elementary step N2O* + * → NO* + N* on Rh(111) by r²SCAN+rVV10//rev-vdW-DF2 (remark: not checked against measurements; the slab's lower magnetic state isn't used) → surface reaction energy ΔE, each adsorbate in its own cell -2.05 eV
amorphous HfO2 with 6.7 OH per nm², reaction PH2(tBu) → PH(tBu)* + H* (PH2(tBu) = (tert-butyl)phosphine), 1.19 nm² cell by r²SCAN+rVV10 (remark: not checked against measurements; one patch of a glass that a learned potential made) → E(adsorbed products) − E(separated reactants) 0.69 eV
a-SiOCN containing 11 at.% H (Si40O40N18C10H14 cell), reaction Si-N + H2O → Si-OH + H-N of one molecule with one Si-N bond, one representative scissile bond of 1.76 Å making angles of 119° and 124° at N, first shells: 2 O and 2 N around the attacked Si, 3 Si around the leaving N by PBE0-D3(BJ) on r²SCAN+rVV10 geometries (remark: the same calculation in r2SCAN+rVV10 missed its lab check on reaction energies; the glass is a bond-switching model; includes a lasting rearrangement of the glass) → reaction energy ΔE referenced to the isolated molecule and the bare glass, negative if favorable 0.38 eV
the reaction RuCl(CO)2* → RuCl(CO)* + CO* on Al-terminated RuAl(100) by r²SCAN+rVV10//rev-vdW-DF2 (remark: this method puts whole depositions too far uphill) → surface reaction energy ΔE, each adsorbate in its own cell 1.32 eV